Within HSE, CuRb5Sb2 (#166) is found to have a theoretical band gap of 1.29 eV.
ordered Al0.5Sc0.5N (#12) (under biaxial strain of -1.5% in the (100) plane) was studied in DFT-LDA, where its theoretical band gap equals 0.49 eV.
LuSc2LaO6 (#156) (lattice fixed to that of LaY2LuO6) was studied in mTASK, where its theoretical band gap equals 4.63 eV.
Within PBEsol+DMFT, ordered TaW0.5Mo0.5 (#99) is found to have a theoretical band gap of 0.00 eV.